Simulation summary

crystal; case; functional; remark; lowest segregation energy relative to the same kind of site in bulk CuAl2 (negative if bound) [eV]
W substituting for Al at the Σ5 (310)[001] symmetric tilt grain boundary in θ-CuAl2; boundary loaded with 1.1 solute atoms per nm²; DFT-PBEsol; "not checked against measurements; may include another fault beside the boundary"; -0.51